Crystal; Case; Theory; Remark; Result
H-terminated Si(100)-(2×1) with one H per dimer atom; reaction Si-H* + SiH(NMe2)3 → Si-SiH(NMe2)2* + HNMe2 (ligand exchange on a hydrogen-ended surface), 1.18 nm² surface cell; r2SCAN+rVV10; not checked against measurements; "forward reaction barrier from the adsorbed state 1.12 eV; saddle-point energy relative to the separated reactants 0.59 eV; reverse reaction barrier relative to the adsorbed product state 0.76 eV; ΔE‡_overall, largest rise from any state to a subsequent one, desorption step included 1.12 eV"
amorphous SiO₂ surface with 4.1 OH nm⁻²; etch step (*O)3Si(OH) + COF2(g) → (*O)3SiF + COF(OH)(g) (COF2 replacing OH), reactant-state bonds at one Si centre: r(Si–O) = 1.59/1.61/1.64/1.65 Å, cell area = 1.45 nm²; ωB97M-V//r2SCAN+rVV10; "r2SCAN+rVV10 missed its lab check on barriers; one patch of a glass that a learned potential made; one site of one small amorphous model; the surface is metastable, as it has a lower form"; "intrinsic barrier from the adsorbed state 1.53 eV; transition-state energy vs. reactants at infinite separation 1.06 eV; activation energy of the reverse reaction, measured from the adsorbed products 2.14 eV"